{"compound": "La6As2P3Se", "space_group": "C2/m, No. 12", "method": "r2SCAN+rVV10", "formation energy [eV/atom]": -1.95}
{"compound": "C2H6N2O", "space_group": "P212121, No. 19", "method": "r2SCAN + SOC", "valence spin splitting [meV]": 3, "conduction spin splitting [meV]": 0.00}
{"compound": "HfTiC", "space_group": "Pmmn, No. 59", "method": "r2SCAN", "plasma frequency [eV]": 3.42, "rms Fermi velocity [×10⁵ m/s]": 3.44, "resistivity times mean free path [×10⁻¹⁶ Ω m²]": 16.1, "lowest plasma frequency [eV]": 2.49, "highest plasma frequency [eV]": 4.02, "resistivity times mean free path along best axis [×10⁻¹⁶ Ω m²]": 12.4}
{"compound": "beta-cristobalite SiO2", "space_group": "Fd-3m, No. 227", "observed": "SiO2 (amorphous): electron mass 0.5 m_e (film, tunnelling effective mass, thermally grown thin oxide, Fowler-Nordheim tunnelling)", "method": "r2SCAN", "mean electron effective mass [m_e]": 0.61}